- Ge-doped InAlP₂ (P-4m2, 3.12% of Al sites substituted, 3.4×10²⁰ cm⁻³), ordered-alloy model without spin-orbit coupling, periodic arrangement of neutral dopant atoms, undoped bulk r2SCAN cell dimensions: LAK on r2SCAN geometries (remark: not checked against measurements) energy of the conduction valley at 0.21 of the way from Γ to Z relative to the band edge (undoped host) 0.137 eV, change on doping in the energy of the conduction valley at 0.21 of the way from Γ to Z relative to the band edge -0.031 eV, energy of the conduction valley at R relative to the band edge (undoped host) 0.323 eV, change on doping in the energy of the conduction valley at R relative to the band edge 0.007 eV
- C-doped InAlP₂ (P-4m2, 6.25% of In sites substituted, 6.8×10²⁰ cm⁻³), ordered (non-random) alloy, ordered array of neutral dopants, undoped-host r2SCAN cell, site point group Cs, SOC off: TASK on r2SCAN geometries (remark: not checked against measurements; another form is close in energy, and other methods may prefer it) energy of the conduction valley at 0.21 of the way from Γ to Z relative to the band edge (undoped host) 0.113 eV, energy of the conduction valley at R relative to the band edge (undoped host) 0.117 eV, change on doping in the energy of the conduction valley at R relative to the band edge -0.308 eV